Simulation summary

DFT (r2SCAN) gives MnTcO4 [I41md] a highest magnetic moment on any atom of 2.47 μ_B, a saturation magnetization of 0.00 T, a modulus of the electron spin polarization P(E_F) of 0.0 % and a magnetic energy difference ΔE = E_other − E_FM (lowest-energy other order) of -104 meV per magnetic atom.

r2SCAN+U gives TlCr3O8 [C2/m] a highest magnetic moment on any atom of 2.30 μ_B, a saturation magnetization of 0.00 T and a magnetic energy difference ΔE = E_other − E_FM (lowest-energy other order) of -6 meV per magnetic atom.

DFT-PBE predicts that ZrFe6Co4Zn [P-4m2] has a highest magnetic moment on any atom of 2.70 μ_B, a saturation magnetization of 1.47 T, a modulus of the electron spin polarization P(E_F) of 7 % and a magnetic energy difference ΔE = E_other − E_FM (lowest-energy other order) of 118 meV per magnetic atom.

DFT (r2SCAN) predicts that Sr2CoSbO6 [P4/m] has a highest magnetic moment on any atom of 2.88 μ_B, a saturation magnetization of 0.00 T and a magnetic energy difference ΔE = E_other − E_FM (lowest-energy other order) of -190 meV per magnetic atom.